Calculated properties

LAK run on HfTe5, sheet finished: work function φ = 4.3 eV
DFT (LDA) run on vanadium tungsten selenide (VWSe4), free-standing 2D crystal, +2% biaxial strain in its plane finished: work function φ = 5.6 eV
BLYP run on C, free-standing 2D crystal (remark: doubtful) finished: work function φ = 3.9 eV
DFT-PBEsol run on VSnSe3S, free-standing 2D crystal, +0.8% biaxial strain in its plane finished: work function φ = 5.4 eV
DFT-PBE run on RuFeCSe, sheet finished: work function φ = 4.6 eV
DFT-PBEsol run on hafnium niobium sulfide (HfNbS4), free-standing 2D crystal finished: work function φ = 5.4 eV
DFT-HSE06 run on aluminum vanadium selenide (AlVSe4), free-standing 2D crystal, -0.75% biaxial strain in its plane (remark: doubtful: the step to a band edge, which was taken from another method's bands, may not hold here) finished: work function φ = 5.3 eV
r2SCAN+rVV10 run on HfSnSe2Te2, free-standing 2D crystal, on the lattice of HfTiSe2Te2 (remark: doubtful) finished: work function φ = 5.2 eV
DFT-r2SCAN run on ZrSiTe, free-standing 2D crystal finished: work function φ = 4.8 eV
DFT-PBE run on molybdenum rhenium selenide (MoReSe4), free-standing 2D crystal, on the lattice of MoReS4 finished: work function φ = 4.2 eV
DFT-HSE06 run on TiSnSSe3, free-standing 2D crystal, -2% uniaxial strain along a shortest lattice vector (remark: doubtful) finished: work function φ = 5.7 eV
DFT-r2SCAN run on TaWS2Se2, sheet, -1.6% uniaxial strain in its plane, at right angles to a shortest lattice vector (remark: doubtful) finished: work function φ = 5.7 eV
PBE+rVV10L run on ordered Sn0.5Ge0.5STe0.5Se0.5, free-standing 2D crystal, +2% uniaxial strain in its plane, at right angles to a shortest lattice vector finished: work function φ = 5.3 eV
DFT-PBE run on niobium oxide (NbO2), free-standing 2D crystal, +1% biaxial strain in its plane finished: work function φ = 7.0 eV
DFT-PBE run on Ta4SeS, sheet (remark: doubtful) finished: work function φ = 3.7 eV
DFT-r2SCAN run on lutetium niobium sulfide (LuNbS6), free-standing 2D crystal, +1.5% uniaxial strain in its plane, at right angles to a shortest lattice vector finished: work function φ = 6.1 eV
PBE+D3 run on I, free-standing 2D crystal finished: work function φ = 5.3 eV
DFT-r2SCAN run on ReWS3Se, sheet (remark: doubtful) finished: work function φ = 4.5 eV
DFT-PBEsol run on NiSb2Te4, sheet finished: work function φ = 4.3 eV
DFT-PBEsol run on titanium bromide (TiBr3), free-standing 2D crystal, +0.75% biaxial strain in its plane finished: work function φ = 4.9 eV
revPBE run on WVS2Se2, free-standing 2D crystal (remark: doubtful) finished: work function φ = 5.2 eV
DFT-PBE run on rhenium molybdenum oxide (ReMoO6), free-standing 2D crystal (remark: doubtful) finished: work function φ = 6.1 eV
DFT (LDA) run on iron bromide (FeBr2), free-standing 2D crystal finished: work function φ = 5.1 eV
DFT-PBE run on TiNbS4, sheet, on the lattice of CoNbS4 finished: work function φ = 5.9 eV